Within MACE-MPA-0 (machine-learned potential), tetragonal ordered ZnTe0.25Se0.25S0.5 (space group P-42m) is found to have a Hill shear modulus of 25.40 GPa, a Young's modulus E in the Hill approximation of 66.21 GPa, a maximum zone-centre vibrational frequency of the computational cell of 257.4 1/cm, a ΔH_mix relative to Zn4Te3Se (P-43m) and Zn4SeS3 (P-43m) of 42.38 meV per atom, a Poisson's ratio ν_H in the Hill approximation of 0.303 and a polycrystalline longitudinal elastic wave velocity v_l of 4.370 km/s.